Simulation summary

## Ni3Pb4 in R-3m
SCAN results
density of states N(E) averaged over approximately E_F ± 0.2 eV: 0.504 states/eV per atom